Formula; Symmetry; System; Functional; Remark; Result
orthorhombic PtRhTe2; #38; -; r2SCAN; -; "electric field gradient V_zz at Pt -6.48 ×10²¹ V/m²; Pt-site field-gradient asymmetry parameter 0.63; electric field gradient V_zz at Rh 0.81 ×10²¹ V/m²; Rh-site field-gradient asymmetry parameter 0.81"
monoclinic Bi2Se3O10(110)/fluorite CaF2(111); -; -; r2SCAN+rVV10 with HSE06 band edges; this method missed its lab check; CBM of the film relative to the substrate -2.89 eV
ZnAl4As4Se; R3m; -; HSE06 with spin–orbit coupling; -; ratio of electrical conductivity to relaxation time at 900 K without doping 2e-05 ×10¹⁸ per Ω m s
tetragonal Rb2BaAcF8; #119; -; r2SCAN; -; "magnon stiffness 325 meV Å²; exchange stiffness constant A_ex 0.53 pJ/m"
RbTi2Br9; P2/c; Tb on Rb's site, in equilibrium with the phases into which the crystal would decompose; r2SCAN+rVV10 with HSE06 band edges; further charges may be stable; formation energy (charge 0, Fermi level at VBM) 1.43 eV
Mn2C; P-31m; -; r2SCAN; -; "Pugh ratio (K/G) 2.40; compressional wave velocity 6.27 km/s; S-wave velocity V_S 3.24 km/s; average sound velocity 3.63 km/s"
monoclinic MnVSe4; #10; -; r2SCAN with spin–orbit coupling; -; "magnetocrystalline anisotropy K 0.032 MJ/m³; magnetic anisotropy energy (MAE) 0.012 meV per magnetic atom"
ThCr2Si2-type KNi2Se2; I4/mmm; -; r2SCAN; -; "Curie temperature 334 K; magnon stiffness 237 meV Å²; exchange stiffness constant A_ex 2.2 pJ/m"